Crystal & Space group & System & Theory & Remark & Result \\
\hline
ZrSnSe₄ & P2₁/m, No. 11 & nanosheet, 1L & rVV10 & - & cleaving energy 0.37 J m⁻² \\
Sc₃FeC₃ & Cmcm, No. 63 & neutral scandium vacancy (site 2 of 2), 28-atom cell, chemical potentials of the pure elements & HSE06 & doubtful: it includes the strain energy of another functional's geometry & formation energy E_f 5.52 eV \\